DFT results

* zinc-blende InP [F-43m], As on In's site, charge +1, 1 unpaired electron: PBEsol (remark: from a small supercell, whose images affect the defect strongly) nearest-neighbor As–P distance (4 P atoms) 2.46 angstrom, stretching force constant between arsenic and each of its 4 nearest phosphorus atoms 3.5 eV/Å²